Calculated properties

Compound & Symmetry & Case & Theory & Remark & Result & measured \\
\hline
SnPbSi3CGe4 & #8 & - & optB88-vdW & - & mean density of states in a window of roughly ±0.4 eV centred on E_F 0.176 states/eV per atom & - \\
GaAlN2 & #156 & Mn_{Al} defect (site 2 of 3), 1 out of 12 & PBE0 & doubtful & calculated width of the largest electronic gap close to E_F 1.979 eV & - \\
Ca3In2As4 & Pnnm & neutral In-on-As antisite (6-fold site), 36-atom cell, from the pure elements & GGA-PBEsol & doubtful & formation energy 2.18 eV & - \\
rhombohedral Sb & R-3m & (0001) surface, 14.7 Å film & GGA-PBE & - & work function φ 4.20 eV & Sb (R-3m): work function = 4.56 eV (approximate, photoelectric threshold) \\